First-principles data

compound, space group, case, functional, remark, effective mass of electrons [m_0]
C6H4BCl3N2Se, C2/m, -, rVV10, -, 2.62
CdBe₄S₃Te₂, "Imm2, orthorhombic", shear strain of +1.12% between the [001] and [100] directions, LAK, -, 0.61
Ag₂InGaO₄, "P3̄m1, trigonal", -, DFT-r2SCAN, -, 0.32
C₁₄H₂₄Sn₂, "C2/m, monoclinic", -, rVV10, doubtful, 2.29
Mg₂ZnO₃, "I4/mmm, tetragonal", biaxially strained by -1% in the (100) plane, mBJ, -, 0.39
Pb₃Nb₂O₈, "R3̄m, rhombohedral", -, TASK, -, 1.73
SrTa₂O₆, "P3̄1m, trigonal", "ε_biax = +2.4% in the (101̄0) plane, all other strains zero", MS0, -, 2.53
NaScTi₂O₆, "R3, rhombohedral", keeping the NaScPb₂O₆ lattice, DFT-PBEsol, doubtful, 2.78
In₃GaAlSb₅, "Imm2, orthorhombic", -, DFT-r2SCAN, -, 0.03
C₈H₁₀, "P2₁/c, monoclinic", under 3 GPa, rVV10, -, 1.78
MgCd₂Te₃, "Cc, monoclinic", [010] axis strained uniaxially by +0.5%, DFT (LDA), -, 0.09
C6H3F3, C2/c, at 3 GPa, rVV10, -, 2.66